{"formula": "BiGaO2", "sg": "Pna21, No. 33", "xc": "r2SCAN+rVV10", "magnetic moment [μ_B/atom]": 0.00}
{"formula": "Hf2NbFe", "sg": "P-3m1, No. 164", "xc": "DFT (r2SCAN)", "cell volume per atom [Å^3/atom]": 18.2}